Calculations on Ti6O in P-31m (-2% uniaxial strain along [11-20]) with HSE (remark: without LO-TO splitting) yield an ω_max(Γ) of 527 cm⁻¹.
With DFT-LDA, we obtain for AlGaNa2Se4 in #82 (remark: doubtful: it includes the strain energy of another functional's geometry) a formation energy per atom of -0.91 eV per atom.
With HSE, we obtain for AuCaCsTe2 in #67 a calculated minimum direct band gap of 2.737 eV.
With WC, we obtain for AsLiOSr2 in #123 (remark: without LO-TO splitting) an ω_max(Γ) of 347 cm⁻¹.
With GGA-PBEsol, we obtain for PdTi4Zn in #65 a frequency of the lowest Γ-point optical mode (negative values denote imaginary frequencies) of 72.52 cm⁻¹.
Calculations on GdOSe2Te in #129 ([100]–[001] shear strain: +3.6%) with r²SCAN yield an average DOS within approximately ±0.2 eV of the Fermi level of 0.129 states/eV per atom, a spin polarization near E_F of 0.46 %, a maximum local spin moment of 6.928 Bohr magnetons, a strain energy E_s of 1.731 meV/atom and a τ of 0.673 GPa.
Calculations on Zr2NbIr in Ama2 with GAM yield a volume per atom of 19.1 A^3/atom.
Calculations on matlockite-type gadolinium oxychloride with HSE yield a maximum local spin moment of 6.872 Bohr magnetons.
Calculations on AlAu2InPt2Ti2 in #115 (constrained to the Ti2Pt2Cu2InAl lattice) with MACE-MPA-0 (machine-learned potential) (remark: without LO-TO splitting) yield an ω_max(Γ) of 314 cm⁻¹.
With DFT-LDA, we obtain for BeCd2Te4Zn in #160 a directionally averaged hole effective mass (harmonic mean) of 0.197 m_0.
Calculations on AlAs5GaInSb2 in #8 with r²SCAN (remark: doubtful: the gap is so narrow that the bands may be inverted) yield an effective mass of electrons of 0.92 m_0.
With GGA-PBEsol, we obtain for Cd2GeSiAs2P2 in C2 a formation energy per atom of -0.11 eV per atom.
Calculations on As4CdGe2Sn in #82 with DFT-LDA (remark: doubtful: the cell and its end members may not have kept one structure) yield an alloy formation enthalpy from the I-42d parent compounds CdGeAs2 and SnGeAs2 of 34.60 meV/atom.
Calculations on Cs2SrCdCl6 in Fm-3m with r2SCAN+D3(BJ) (remark: doubtful: it includes the strain energy of another functional's geometry) yield a formation energy per atom of -2.26 eV per atom.
With GGA-PBEsol, we obtain for AgBa2Sb in #160 an effective mass of electrons of 0.39 m_0.
With PET-MAD-S 1.6 (machine-learned potential), we obtain for Cu4S3Se3Zr2 in #8 (-3% (001) biaxial strain) (remark: without LO-TO splitting) an ω_max(Γ) of 359 cm⁻¹.
Calculations on AgBaGaZn2 in #44 (at 4 gigapascals) with r²SCAN yield a maximum distance from Ag to its first-shell neighbors of 2.615 Å and a change in cell volume of -6.375 %.
With r²SCAN, we obtain for RuPd2NiGe2 in P-4m2 a frequency of the lowest Γ-point optical mode (negative values denote imaginary frequencies) of 71.86 cm⁻¹.
Calculations on In2S (indium(I) sulfide) in #164 with GGA-PBEsol yield a frequency of the lowest Γ-point optical mode (negative values denote imaginary frequencies) of 80.78 cm⁻¹.
Calculations on LiY2RuO6 in P21/c with AM05 (remark: not the ground state; doubtful: it includes the strain energy of another functional's geometry) yield a formation energy per atom of -2.43 eV per atom.
With r²SCAN, we obtain for CaBi2SnO6 in R3 (+1% uniaxial strain along [11-20]) a static relative permittivity of 28.0.
Calculations on MgBeSe2 in I-42d with DFT-LDA yield a mean electronic dielectric constant ε_∞ of 5.569, an orientationally averaged refractive index in the long-wavelength limit of 2.360 and an optical anisotropy Δn (n_e − n_o) of -0.013.
Calculations on Mg6NiPd4Pt in #139 (+1.6% axial strain along [001] at fixed cross-section) with GGA-PBEsol yield a frequency of the lowest Γ-point optical mode (negative values denote imaginary frequencies) of 79.77 cm⁻¹.
With r2SCAN+SOC, we obtain for AlAu2Sr in #166 a formation energy per atom of -0.72 eV per atom.
Calculations on Hg2MgS3 in #36 with GGA-PBEsol (remark: doubtful) yield a static relative permittivity of 13.6.
Calculations on Hf4RhZn in #123 with GGA-PBEsol (remark: without LO-TO splitting) yield an ω_max(Γ) of 174 cm⁻¹.
Calculations on CaNiCu2 in R3m with HISS yield an average DOS within approximately ±0.2 eV of the Fermi level of 0.314 states/eV per atom and a Fermi-surface average of v_F of 8.153 10⁵ m/s.
With PET-OMat-S (machine-learned potential), we obtain for AuCuIn2Te4 in #121 a formation energy per atom of -0.27 eV per atom.
With r²SCAN, we obtain for SnPbScI7 in Cm (remark: doubtful) an effective mass of electrons of 1.23 m_0.
Calculations on Co2Ge2Sr in #139 with HSE yield an average DOS within approximately ±0.2 eV of the Fermi level of 0.208 states/eV per atom.
With HSE, we obtain for BaAuSi in P63/mmc an average DOS within approximately ±0.2 eV of the Fermi level of 0.624 states/eV per atom.
With AK13, we obtain for ClO2Rb in #63 (constrained to the KO2Cl lattice) a mean electronic dielectric constant ε_∞ of 2.384 and an orientationally averaged refractive index in the long-wavelength limit of 1.544.